rhombohedral Zn2SnSiO6 in No. 146 by HISS -> lowest optical phonon at the zone centre (negative if imaginary) 109.5 cm⁻¹
tetragonal Ti4MnAu3 in No. 123 by MACE-MPA-0 (machine-learned potential) -> lowest optical phonon at the zone centre (negative if imaginary) 37.97 cm⁻¹
rhombohedral Li2InBiBr6 in No. 148 by PBEsol -> lowest optical phonon at the zone centre (negative if imaginary) 40.84 cm⁻¹
Sn3GaN in Cmcm by MACE-MPA-0 (machine-learned potential) (remark: doubtful: it relaxed to a cell whose proportions differ from the given one's by over 8%) -> lowest optical phonon at the zone centre (negative if imaginary) -235.3 cm⁻¹
tetragonal CS2 in No. 136 by r2SCAN+rVV10 -> lowest optical phonon at the zone centre (negative if imaginary) 56.71 cm⁻¹
MnRh2In in P4/mmm, -1% biaxial strain in the (001) plane by SevenNet-0 (machine-learned potential) -> lowest optical phonon at the zone centre (negative if imaginary) 111.5 cm⁻¹
cubic ZrRuCoIn in No. 216 by r2SCAN -> lowest optical phonon at the zone centre (negative if imaginary) 190.7 cm⁻¹
orthorhombic Sc4SbS3 in No. 25 by MACE-MPA-0 (machine-learned potential) -> lowest optical phonon at the zone centre (negative if imaginary) 83.82 cm⁻¹
tetragonal InGaBi2 in No. 122 by PET-OMAD-S (machine-learned potential) -> lowest optical phonon at the zone centre (negative if imaginary) 21.75 cm⁻¹
SrRu2Ga2 in I4/mmm by MACE-MPA-0 (machine-learned potential) -> lowest optical phonon at the zone centre (negative if imaginary) 31.31 cm⁻¹
HfNbIr6 in Fm-3m by SevenNet-0 (machine-learned potential) -> lowest optical phonon at the zone centre (negative if imaginary) 66.07 cm⁻¹
tetragonal Ca2Cu2ZnO2S2 in No. 139 by PBEsol -> lowest optical phonon at the zone centre (negative if imaginary) 66.96 cm⁻¹